Simulation summary

Within r2SCAN, monoclinic SrLaPdGe2 (space group C2/m, monoclinic) is found to have a states at the Fermi level per eV per atom of its element (Sr 4d) of 0.30, a states at the Fermi level per eV per atom of its element (La 5d) of 0.67, a states at the Fermi level per eV per atom of its element (La 4f) of 0.088, a states at the Fermi level per eV per atom of its element (Pd 4d) of 0.28, a states at the Fermi level per eV per atom of its element (Ge 4s) of 0.011 and a states at the Fermi level per eV per atom of its element (Ge 4p) of 0.59. Within r2SCAN, orthorhombic Ti3Rh2Si3 (space group Cmcm, orthorhombic) is found to have a states at the Fermi level per eV per atom of its element (Ti 3d) of 1.19, a states at the Fermi level per eV per atom of its element (Rh 4d) of 0.46 and a states at the Fermi level per eV per atom of its element (Si 3p) of 0.16. Within r2SCAN+U, cubic LaCu3Ni4O12 (space group Im-3, cubic) is found to have a magnetisation of 0.24 T and a spin polarisation at Fermi level of 100 %. Within r2SCAN, monoclinic MgPd2Zn2 (space group C2/m, monoclinic) (remark: metallic, and in good metals electrons carry most of the heat) is found to have a bulk over shear modulus of 4.29, a longitudinal sound speed of 4.22 km/s, a transverse sound speed of 1.78 km/s, a mean sound speed of 2.01 km/s, a Debye temperature of 244 K and a minimum lattice thermal conductivity of 0.72 W/(m K).